Computed values

1. TlTbTe2 (space group R-3m), holes: hybrid DFT (HSE06) Seebeck coefficient at 900 K and a carrier concentration of 1e+18 cm⁻³ 417 μV K⁻¹, Seebeck coefficient at 900 K and a carrier concentration of 1e+19 cm⁻³ 246 μV K⁻¹, Seebeck coefficient at 900 K and a carrier concentration of 1e+20 cm⁻³ 98 μV K⁻¹